TASK gives an N dangling bond (backed by three Ga) with S in place of the N near the interface of Al2SiO5 on GaN(0001) (distance from interface 2 1.2 Å, within GaN, (000-1) N-face in contact with Al2SiO5) (remark: one site in one model; shallow levels aren't counted) a stable charge state at the VBM of GaN of 1 e and a lowest-energy charge state with the Fermi level at the GaN CBM of 0.00 e.
ωB97M-V//r2SCAN+rVV10 predicts that HfCp(NMe2)3 adsorbed on bare Si0.5Ge0.5(100), with buckled dimers (p(2×2)) (coverage 0.82 × 10¹⁴ cm⁻², molecular state) (remark: the same calculation in r2SCAN+rVV10 missed its lab check; partly dissociated, with a bond stretched by over 18%; one random arrangement of the alloy; at best metastable, as a reacted form is lower in r2SCAN+rVV10) has a ΔE_ads (negative means binding) of -2.55 eV.